amorphous Zr62B38 by r²SCAN (remark: a learned potential made the glass) → specific electrical resistance at 300 K (Kubo-Greenwood) 207 μΩ·cm
amorphous Ni62N23Mo15 by r²SCAN (remark: a learned potential made the glass) → specific electrical resistance at 300 K (Kubo-Greenwood) 157 μΩ·cm
amorphous Hf60Cu40 by r²SCAN (remark: a learned potential made the glass) → specific electrical resistance at 300 K (Kubo-Greenwood) 194 μΩ·cm
amorphous Ti54Ni46 by r²SCAN (remark: a learned potential made the glass; some cells are partly ordered) → specific electrical resistance at 300 K (Kubo-Greenwood) 209 μΩ·cm
amorphous Ni64Ir18P18 by r²SCAN (remark: a learned potential made the glass) → specific electrical resistance at 300 K (Kubo-Greenwood) 121 μΩ·cm
amorphous Zr63Ti24Al13 by r²SCAN (remark: a learned potential made the glass) → specific electrical resistance at 300 K (Kubo-Greenwood) 163 μΩ·cm
amorphous Ti56Zr32Al12 by r²SCAN (remark: a learned potential made the glass; some cells are partly ordered) → specific electrical resistance at 300 K (Kubo-Greenwood) 180 μΩ·cm
amorphous Ni62Zr25Si13 by r²SCAN (remark: a learned potential made the glass) → specific electrical resistance at 300 K (Kubo-Greenwood) 178 μΩ·cm
amorphous Cu64La23Ti13 by r²SCAN (remark: a learned potential made the glass) → specific electrical resistance at 300 K (Kubo-Greenwood) 159 μΩ·cm
amorphous Ni50Ta50 by r²SCAN (remark: a learned potential made the glass; some cells are partly ordered) → specific electrical resistance at 300 K (Kubo-Greenwood) 161 μΩ·cm
amorphous W70N30 by r²SCAN (remark: a learned potential made the glass) → specific electrical resistance at 300 K (Kubo-Greenwood) 201 μΩ·cm
amorphous W55Mo40N5 by r²SCAN (remark: a learned potential made the glass; some cells are partly ordered) → specific electrical resistance at 300 K (Kubo-Greenwood) 132 μΩ·cm
amorphous Ti55La27Nb18 by r²SCAN (remark: a learned potential made the glass; the alloy has partly unmixed) → specific electrical resistance at 300 K (Kubo-Greenwood) 152 μΩ·cm
amorphous Mg70Cu24Ag6 by r²SCAN (remark: a learned potential made the glass) → specific electrical resistance at 300 K (Kubo-Greenwood) 68.1 μΩ·cm
amorphous W50Zr50 by r²SCAN (remark: a learned potential made the glass) → specific electrical resistance at 300 K (Kubo-Greenwood) 151 μΩ·cm
amorphous W52Zr48 by r²SCAN (remark: a learned potential made the glass) → specific electrical resistance at 300 K (Kubo-Greenwood) 151 μΩ·cm
amorphous W50B40Ti10 by r²SCAN (remark: a learned potential made the glass) → specific electrical resistance at 300 K (Kubo-Greenwood) 180 μΩ·cm
amorphous Ni50W50 by r²SCAN (remark: a learned potential made the glass) → specific electrical resistance at 300 K (Kubo-Greenwood) 136 μΩ·cm
amorphous Mg70Zn27Au3 by r²SCAN (remark: a learned potential made the glass) → specific electrical resistance at 300 K (Kubo-Greenwood) 46.3 μΩ·cm
amorphous Ni61Pt22B17 by r²SCAN (remark: a learned potential made the glass) → specific electrical resistance at 300 K (Kubo-Greenwood) 90.7 μΩ·cm
amorphous W79N21 by r²SCAN (remark: a learned potential made the glass; some cells are partly ordered) → specific electrical resistance at 300 K (Kubo-Greenwood) 171 μΩ·cm
amorphous Mo58Cu23Zr19 by r²SCAN (remark: a learned potential made the glass) → specific electrical resistance at 300 K (Kubo-Greenwood) 132 μΩ·cm
amorphous Mo52W33B15 by r²SCAN (remark: a learned potential made the glass) → specific electrical resistance at 300 K (Kubo-Greenwood) 134 μΩ·cm
amorphous Ni54N27Zr19 by r²SCAN (remark: a learned potential made the glass; the alloy has partly unmixed) → specific electrical resistance at 300 K (Kubo-Greenwood) 261 μΩ·cm